Within r²SCAN ΔSCF on r²SCAN+rVV10 geometries, a surface Hf atom (bonded to 6 O, and to N of the adsorbate; 1.8 Å below the adsorbate-free surface's top heavy atom; one of 2 alike) beside the adsorbed product of the step O-H* + ZrCp(NMe2)3 → O-Zr(C5H5)(NMe2)2* + HNMe2 on HfO2(-111) (monoclinic, hydroxylated, 2.3 terminal OH nm⁻² + 2.3 bridging OH nm⁻²) (coverage 0.76 per nm²) (remark: its lab check passed, but had no case like this; its calibration, in a metal, may not carry over; the product may have lower forms; less sure for a transition metal in a compound) is found to have an EB(Hf 4f7/2) (adsorbate-free surface E_vac = 0, calibrated to one experimental line) of 21.33 eV.